DFT results

Crystal & Case & Theory & Remark & Result \\
\hline
non-crystalline SrTiO$_{3}$ & reaction Ti-O + H2 → Ti-H + H-O of one molecule with one Ti-O bond, at one 1.99 Å bond picked as typical, with the attacked Ti bonded to 5 O, and the leaving O to 2 Ti and 2 Sr at angles of 86°, 97° and 101° to the bond, at the transition state & r2SCAN+rVV10 & a learned potential made the glass; other bonds change too; reducing the cations instead may be far more favourable & Bader effective charge of the Ti being attacked 2.15 e; net Bader charge on the departing O -1.25 e; Bader charge of the molecule's attacking hydrogen -0.36 e; QTAIM charge of the transferred H atom 0.28 e \\
non-crystalline TiO$_{2}$ & reaction Ti-O + CH3OH → Ti-OCH3 + H-O of one molecule with one Ti-O bond, at one 2.08 Å bond picked for a low transition state, with the attacked Ti bonded to 5 O, and the leaving O to 2 Ti at an angle of 143° to the bond, before the molecule comes & r2SCAN+rVV10 & a learned potential made the glass & Bader effective charge of the Ti being attacked 2.32 e; net Bader charge on the departing O -1.04 e \\